DFT results

crystal & symmetry & case & theory & result \\
\hline
BaSrZn2Sn2 & P-3m1 & (11-20) surface, 4.6 Å film & DFT (r2SCAN) & computed direct gap Eg,dir 0.586 eV \\
Hg2Zn6S5Se3 & R3m & neutral S vacancy (site 2 of 5), 48-atom supercell, elemental reference states & DFT (PBEsol) & defect formation energy 2.28 eV \\
La3CuSiS7 & P63 & - & PBEsol0 & computed largest energy gap near the Fermi level 3.265 eV; computed HOMO-LUMO gap 3.265 eV \\
FeCo2Ga & Fm-3m & Cd atom occupying a Ga lattice site, sublattice concentration 1/8 & PBEsol+DMFT & long-time d-shell moment in the paramagnet (maximum over sites) 2.583 Bohr magnetons; largest instantaneous d-electron local moment 2.784 Bohr magnetons \\